PBEsol+SOC predicts that CoFe3Si4 in R3 has a magnetic moment of 0.20 Bohr magnetons per atom.
DFT-PBEsol gives Co3Ru4 in I4/mmm a magnetic moment of 0.33 Bohr magnetons per atom.
PBEsol+SOC predicts that NbFeBiSrO6 in R3 has a magnetic moment of 0.40 Bohr magnetons per atom.
DFT-HSE06 gives Ba3SrCo2O9 in P-3m1 a magnetic moment of 0.27 Bohr magnetons per atom.